O_ad on free-standing ML GaS by HSE (remark: the same atoms are lower as another defect; not checked against measurements) => binding energy of the free neutral atom to the sheet (positive if bound) 2.77 eV
Ru adatom on free-standing monolayer 2H-MoSe$_{2}$ by rev-vdW-DF2 (remark: the same atoms are lower as another defect; not checked against measurements) => binding energy of the free neutral atom to the sheet (positive if bound) 2.81 eV
single C adatom on a freestanding 1T-PtSe$_{2}$ monolayer by rev-vdW-DF2 (remark: depends on the cell's size; the same atoms are lower as another defect; not checked against measurements) => binding energy of the free neutral atom to the sheet (positive if bound) 3.78 eV
an adatom of Au on free-standing monolayer WS2 (2H) under 2% biaxial compression by r2SCAN+rVV10 (remark: not checked against measurements) => binding energy of the free neutral atom to the sheet (positive if bound) 0.96 eV
adatom of Mo on free-standing monolayer MoS2 (2H) under 2% biaxial compression by HSE (remark: the same atoms are lower as another defect; not checked against measurements) => binding energy of the free neutral atom to the sheet (positive if bound) 0.57 eV
Sb_ad on free-standing monolayer PdSe$_{2}$ (pentagonal) by HSE (remark: not checked against measurements) => binding energy of the free neutral atom to the sheet (positive if bound) 1.42 eV
single Al adatom on a freestanding 1T-HfS$_{2}$ monolayer by rev-vdW-DF2 (remark: depends on the cell's size; not checked against measurements) => binding energy of the free neutral atom to the sheet (positive if bound) 2.53 eV
an adatom of Au on free-standing monolayer SnSe (puckered) by HSE (remark: not checked against measurements) => binding energy of the free neutral atom to the sheet (positive if bound) 1.30 eV